DFT results

PBEsol+DMFT gives Ti2V6C4AsP3 (#8) a largest lasting moment of a d shell in the paramagnet of 0.141 μB, a largest instantaneous moment of a d shell of 1.779 μB and a mass enhancement of the quasiparticles of 1.175. PBEsol+DMFT gives RuCo4Ni3 (Pmmm) a computed band gap of 0.0 eV.